Formula & System & Method & Remark & Segregation energy at the preferred site with respect to the substitutional position in bulk Si (negative = exothermic) [eV] \\
\hline
As substituting for Si at the Σ3 (112)[1-10] symmetric tilt grain boundary in diamond-cubic Si & q = 0, 1 solute atom per 1.45 nm² & PBEsol & not checked against measurements; a carrier is delocalized, so it depends on the cell's size & -0.12 \\